* WC-type NbN (P-6m2), nitrogen-site sulfur (S_N), x_S = 5.56%: DFT (PBEsol) cell length a 2.957 angstrom, length of lattice vector c 2.879 angstrom, average of the 6 shortest interatomic distances from the doping site 2.331 angstrom, change in average atomic volume 2.402 %